Calculated properties

## Pb₃RuSn₅ (P-62m, no. 189)
HISS results
calculated energy band gap: 0.00 eV

## Ba₂Bi₂Sn (P4/mbm, no. 127), (100) surface plane, film thickness 16.8 Å
PET-OMAD-S (machine-learned potential) results
remark: doubtful: the cells may differ in a second way, such as a distortion that only some of them made, so their differences needn't come from the stated change
surface energy: 0.34 J/m2

## AsGaIn₄Sb₄ (R3m, no. 160), neutral As antisite on the In site (site 1 of 4), 30 atoms per supercell
HISS results
density of electronic states g(E) within roughly 0.4 eV on either side of the Fermi level: 0.082 states/eV per atom

## C15 Cr₂Nb
r²SCAN-L results
density of electronic states g(E) within roughly 0.4 eV on either side of the Fermi level: 1.122 states/eV per atom

## AlFe₂W (P4/mmm, no. 123), (110) surface plane, film thickness 8.1 Å
HSE06 results
WF: 4.88 eV

## Cd5ZnS2Te4 (P1), P substituting for Te (site 3 of 4), 1 in 8
PET-OMat-S (machine-learned potential) results
energy of substitution: 1.13 eV

## CaYS2 (P63/mmc), Sr substituting for Ca, 1 in 8
r2SCAN results
lattice parameter a: 3.922 Å
lattice parameter c: 13.41 Å
average nearest-neighbor distance at the 6-coordinate dopant site: 2.920 Å
relative change in volume per atom: 1.074 %

## Nb₂Pd (P4/nmm, no. 129), Ta substitutional on Nb (next to 13 Nb and 1 Pd), site fraction 1/16
r2SCAN results
lattice parameter a: 3.304 Å
lattice parameter c: 9.342 Å
average nearest-neighbor distance at the 14-coordinate dopant site: 3.028 Å
relative change in volume per atom: -0.010 %

## Ag₃Cu, thin (0001)-oriented layer, ≈9 Å thick, Ag → Mg substitution at the outermost Ag sites
r2SCAN results
WF: 4.20 eV

## AuBaMg (P-6m2, no. 187), neutral C in an interstitial position, 24-atom cell, μi = μi(pure element)
HSE06 results
remark: doubtful: it includes the strain energy of another functional's geometry
formation enthalpy: 2.05 eV

## BiO₂Y₂ (I4/mmm, no. 139), N substitutional on O, site fraction 1/10
r2SCAN results
lattice parameter a: 3.870 Å
lattice parameter c: 13.80 Å
average nearest-neighbor distance at the 4-coordinate dopant site: 2.175 Å
relative change in volume per atom: 2.366 %

## Hf₃N₄V (Pm-3m, no. 221)
r2SCAN results
remark: not the ground state
formation enthalpy: -1.77 eV/atom

## Ba₃Ga₂Ge₂ (Immm, no. 71)
HSE06 results
remark: doubtful: it includes the strain energy of another functional's geometry
formation enthalpy: -0.62 eV/atom

## CrHfP, thin (001)-oriented layer, ≈8 Å thick, Hf → Fe substitution at the outermost Hf sites
PBEsol results
remark: doubtful
mean distance to the closest neighbouring atom: 2.400 Å
thickness t measured between outermost atomic centres: 5.683 Å
first-neighbor distance from a substitutional site to the film's host atoms: 2.349 Å

## CdGe₂O₆Sn (C2/c, no. 15), (001) surface plane, film thickness 7.9 Å
LDA results
remark: doubtful: it includes the strain energy of another functional's geometry
surface energy: 1.02 J/m2

## Se₃Sn (P2₁/m, no. 11), (100) surface plane, film thickness 11.1 Å
HSEsol results
calculated minimum direct band gap: 0.636 eV

## Al₄As₃Sb (I-42m, no. 121), S substitutional on As (site 1 of 2), site fraction 1/15
r2SCAN results
lattice parameter a: 5.807 Å
lattice parameter c: 11.50 Å
average nearest-neighbor distance at the 4-coordinate dopant site: 2.475 Å
relative change in volume per atom: -0.691 %

## HfNbTa (P3m1, no. 156), neutral Nb antisite on the Ta site, 27 atoms per supercell
PBEsol results
density of electronic states g(E) within roughly 0.4 eV on either side of the Fermi level: 1.291 states/eV per atom

## AgAu₄Ni₄PdSr₂ (C2, no. 5)
BEEF-vdW results
remark: doubtful: it includes the strain energy of another functional's geometry
formation enthalpy: -0.23 eV/atom

## Pb₄Se₂SnTe₃ (Imm2, no. 44), neutral vacancy on the Te sublattice (site 3 of 3), 30-atom cell, μi = μi(pure element)
WC results
remark: doubtful: it includes the strain energy of another functional's geometry
formation enthalpy: 2.22 eV

## D03 Fe₃Si, Cr substitutional on Si, site fraction 1/8
r2SCAN results
remark: doubtful
density of electronic states g(E) within roughly 0.4 eV on either side of the Fermi level: 0.742 states/eV per atom
spin polarisation near the Fermi level: -41.94 %
net spin magnetization integrated over the cell: 51.24 μB
largest on-site spin moment: 2.720 μB

## PtPd5 (P-6m2), Fe substituting for Pd (site 2 of 3), 1 in 45
PBEsol results
density of electronic states g(E) within roughly 0.4 eV on either side of the Fermi level: 1.719 states/eV per atom
spin polarisation near the Fermi level: -5.81 %
net spin magnetization integrated over the cell: 10.48 μB
largest on-site spin moment: 3.407 μB

## Ba₂O₆PbSc (Fm-3m, no. 225)
r²SCAN+SOC results
remark: doubtful: the average over energy may be far from the value at the Fermi level itself, and can even change the other way
density of electronic states g(E) within roughly 0.4 eV on either side of the Fermi level: 0.744 states/eV per atom

## B₂IrPt₂ (C2/m, no. 12), (001) surface plane, film thickness 10.8 Å
r2SCAN results
surface energy: 1.60 J/m2